first transition state in the aqueous oxidation of the Si-H bond of Si(OSiH3)2(SiH3)-H (a cluster model of silicon's native oxide) by H2O2 with HF, 3 further explicit waters, etchant at 1 mol/L, its parts already together, multistep oxidation; at this point: Si-O forms and H transfer by B3LYP-D4/C-PCM -> Si–H distance to the leaving group 1.483 Å, magnitude of the imaginary frequency ν‡ 506 cm⁻¹, forming Si–O bond distance 1.985 Å, ∠(forming bond, bond to LG) 78 degrees
substitutionally W-doped MgZnO2 (Pmc21, 6.25% of Mg sites, 1.3×10²¹ cm⁻³), ordered alloy, neutral dopants (periodic supercell), pristine r2SCAN lattice, site symmetry C_s, spin-orbit coupling excluded by TASK on r2SCAN geometries (remark: not checked against measurements; another form is close in energy, and other methods may prefer it) -> calculated center energy of the second-lowest majority-spin in-gap band relative to E_v 2.89 eV, calculated bottom of the second-lowest majority-spin impurity band in the gap above the valence band edge 2.89 eV, calculated top of the second-lowest majority-spin impurity band in the band gap, measured from the valence-band maximum 2.90 eV, occupation fraction of the 2nd-lowest majority-spin gap-state band 100 %, W-projected weight of the second-lowest majority-spin impurity band within the bandgap 70 %, 2nd-lowest majority-spin in-gap IB weight on W's neighbors 22 %
bare (100) surface of TiC, ordered monolayer of the amine C4H11N (R-NH2 → RNH2*, R = butyl), 4.29 × 10¹⁴ molecules/cm², 2 per cell by rev-vdW-DF2 (remark: this kind of calculation missed its lab check; such changes were mostly too negative) -> work-function modification Δϕ due to the coating -2.24 eV
initial complex of HfCl4 with In(CH3)3 on the gas-phase ligand-exchange pathway to Hf(CH3)Cl3 + In(CH3)2Cl, multiplicity = 1 by PBE0-D3(BJ)//ωB97X-D3(BJ) (remark: not checked against measurements) -> H − H(separated reactants) at 298 K -31.0 kJ mol⁻¹
a Ge dangling bond (backed by two Si and one Ge) near the interface of SiO2 on relaxed Si0.25Ge0.75(001), 0.9 Å into the Si0.25Ge0.75 from interface 1, total charge 0, reaction: Ge• + H2O → Ge-OH + H by RPBE (remark: one path at one site in one model; the released atom ends up bonded, not free; not checked against measurements) -> energy of the initial state with respect to the neutral dangling bond plus free H2O 0.35 eV, energy of the transition state with respect to the neutral dangling bond plus free H2O 1.28 eV
amorphous indium gallium zinc oxide with an atomic ratio of In:Ga:Zn = 2:1:1, Zn atom (bonded to 3 O; 3.90 Å from the defect) at an O vacancy holding one H (charge -1; as H on metal; the missing O was bonded to 1 In, 1 Ga and 1 Zn; nearest metals Ga at 1.5 Å, In at 1.9 Å, Zn at 2.4 Å, Ga at 3.4 Å and Ga at 3.6 Å) by LAK on r2SCAN geometries (remark: such values missed their lab check; a learned potential made the glass; it may ionize in a larger cell; metals trap two of the electrons, and in HSE06 such forms are almost never as stable as charge +1) -> zinc-67 quadrupolar coupling C_Q 52.3 MHz
amorphous indium gallium zinc oxide with an atomic ratio of In:Ga:Zn = 2:1:2, Zn atom (bonded to 4 O; 3.61 Å from the defect) at an O vacancy (charge +2; the missing O was bonded to 2 In and 1 Ga; nearest metals Ga at 2.0 Å, In at 2.2 Å, In at 2.5 Å, Ga at 3.3 Å and Zn at 3.6 Å) by DFT (r2SCAN) (remark: not checked against measurements; a learned potential made the glass; includes a lasting rearrangement of the glass; without the cell's charged background, about 0.2 eV higher per unit of positive charge; with the core hole its sign may differ) -> initial-state Zn 1s binding energy relative to the average for zinc in the defect-free film 0.16 eV, ΔE_B(Zn 1s, initial state) with respect to the same site in the defect-free cell -0.12 eV
vapor-phase conversion of NbI5 and SiCl3 into NbI4 and SiCl3I by an abstraction mechanism by collision theory for hard spheres 5 Å across (remark: not checked against measurements; no saddle was found, and the real rate may be far lower) -> upper bound on log10(k_∞/cm³ molecule⁻¹ s⁻¹) at 100 °C -9.7, upper bound on log10(k_∞/cm³ molecule⁻¹ s⁻¹) at 200 °C -9.6, upper bound on log10(k_∞/cm³ molecule⁻¹ s⁻¹) at 300 °C -9.6, upper bound on log10(k_∞/cm³ molecule⁻¹ s⁻¹) at 400 °C -9.6
Nb in Im-3m, 1/2⟨111⟩ edge dislocation with an C interstitial, dislocation with b = 1/2⟨111⟩ lying along ⟨112⟩ in the (110) slip plane, defect–image distance 8.0 Å along the line by RPBE on PBEsol geometries (remark: the same calculation in r2SCAN missed its lab check in other metals) -> binding energy to the dislocation (positive = attractive) 0.37 eV
diamond (C), complex of a substitutional N atom and a substitutional Mg atom (N_C–Mg_C), charge +1, spin 1, about C3v symmetry, nucleus: N with 3 C at 1.49 Å and 1 Mg at 1.80 Å, part of the defect, 3.02 Å from the atom with the most spin by hybrid DFT (HSE06) -> principal component of A(¹⁴N) with the smallest absolute value -1.73 MHz, ¹⁴N HFC principal value A_ii (second largest in magnitude) -1.73 MHz, A(¹⁴N) principal value (largest in magnitude) -1.78 MHz, core contribution to A_iso(¹⁴N) -0.03 MHz
adsorbate-free GaN(10-10), reaction WF6 → WF5* + F* (dissociative adsorption), 0.99 nm² supercell by rev-vdW-DF2//r2SCAN+rVV10 (remark: not checked against measurements) -> adsorption energy prior to reaction, negative for binding -2.00 eV, overall reaction energy, from the separated reactants to the product -1.99 eV
baddeleyite-type HfO2, complex of a Sr atom occupying a Hf lattice site and a C atom occupying an O lattice site (Sr_Hf–C_O), charge -1, spin 1/2, on the O site with 3 Hf at a mean 2.08 Å, about C1 symmetry, nucleus: O with 1 C at 1.47 Å and 3 Hf at 2.19 to 2.24 Å, 1.47 Å from the atom with the most spin by hybrid DFT (HSE06) -> ¹⁷O A-tensor eigenvalue of smallest magnitude 0.62 MHz, oxygen-17 hyperfine interaction tensor eigenvalue with the middle absolute value 2.51 MHz, oxygen-17 hyperfine interaction tensor eigenvalue farthest from zero -31.9 MHz, core-polarisation term of the isotropic ¹⁷O HFCC 7.73 MHz
the reactant complex of the gas-phase protolysis Ir(acac)(cod) + (CH3)2NNH2 → Ir(CH3N(CH3)NH)(cod) + Hacac, singlet; Hacac: acetylacetone (enol), acac: acetylacetonate, cod: 1,5-cyclooctadiene by ωB97M-V//ωB97X-D3(BJ) (remark: not checked against measurements) -> H − H(separated reactants) at 298 K -28.6 kJ mol⁻¹
ZnSe:Cl (F-43m, N_Cl = 6.9×10²⁰ cm⁻³, 3.12% of Se sites), without spin-orbit coupling, periodic arrangement of neutral dopant atoms, undoped bulk r2SCAN cell dimensions by LAK on r2SCAN geometries (remark: the same calculation in HSE06 missed its lab check) -> calculated host band gap change from the same number of free electrons alone (jellium countercharge, no dopant atoms) -0.006 eV
Ta in P42/mnm, substitutional Fe atom (Fe_Ta), lowest-energy inequivalent site by DFT (r2SCAN) -> Fe Bader charge -0.79 e, Fe magnetic moment 2.32 μB, Ω_rel -7.6 Å3, shortest Fe-Ta interatomic distance 2.64 Å
the aqueous oxidation of the Si-Si bond of SiF2-Si on an edge of a ten-atom cage cut from silicon and capped with H, as on a (100) face (a cluster model of silicon) by H2O2 with NH3, 3 further explicit waters, etchant at 1 mol/L, its parts already together, multistep oxidation by ωB97M-V/C-PCM//B3LYP-D4 (remark: this method missed its lab check) -> Gibbs free energy of the reactant complex relative to the separated reactants at 25 °C 30.7 kJ mol⁻¹, free energy of TS1 with respect to the isolated reactants at 25 °C (Si–O formation with 2 H transfers) 37.3 kJ mol⁻¹, ΔG of the adduct intermediate with respect to the separate reactants at 25 °C -3.2 kJ mol⁻¹, ΔG(isolated reactants → TS2) at 25 °C (Si-O forms while Si-Si and O-O break in TS2) 11.6 kJ mol⁻¹, ΔG_PC relative to isolated reactants (T = 25 °C) -531.3 kJ mol⁻¹